Simulation summary

crystal, case, functional, remark, "C 1s core-level shift (CLS) vs. gas-phase Zr(NMe2)4 C bonded to 3 H and N, mean of 8 alike atoms [eV]", "initial-state part of the C 1s shift (relative to C bonded to 3 H and N in gaseous Zr(NMe2)4, a mean over 8 such atoms) [eV]", "final-state (screening) component of the C 1s core-level shift relative to C bonded to 3 H and one N neighbour in gaseous tetrakis(dimethylamido)zirconium, averaged over 8 such atoms [eV]"
amorphous SiO2 with 4.1 OH per nm², "C atom (in C8H26N4Zr; bonded to 3 H and N; one of 8 alike) of reacted Zr(NMe2)4 (turned into C8H26N4Zr (with H2 from the slab, on O)), coverage 0.69 per nm²", r²SCAN ΔSCF on r²SCAN+rVV10 geometries, "not checked against measurements; one small patch, and a learned potential made the glass; the surface is metastable, as it has a lower form; other products may be lower", 0.49, 1.07, -0.58